Formula  Theory  Sb-Si distance to the leaving ligand in the reactant [Å]  Total Wiberg-Mayer bond order to the leaving ligand  Relaxed force constant of the bond that breaks [N/m]  Bader charge on the leaving ligand in the reactant [e]  Electronic dissociation energy to unrelaxed fragments [kJ/mol]
the gas-phase reaction SbMe2(SiMe3) → SbMe2 + SiMe3  PBE0-D3(BJ)  2.582  0.93  134  0.10  255